First-principles data

When Ca3Au8Al3 [C2/m, #12] is calculated with r²SCAN, the NN Au–Al separation is 2.48 Å and the NN Ca–Au separation is 3.03 Å.
When Ba8Rh2N [C2/m] is calculated with r²SCAN+rVV10, the NN Ba–N separation is 2.60 Å and the NN Ba–Rh separation is 2.91 Å.